According to r²SCAN, MgPd7Te2 (I4/mmm) has a L* value of 83, a redness (a*) of 0.00, a b* value of 5 and a chroma (C*ab) of 5. At the r²SCAN level, Sc5Ni4Rh (P4/mmm) shows a wavelength of the reflectance dip of 510 nm and a R at the reflectance dip of 31 %.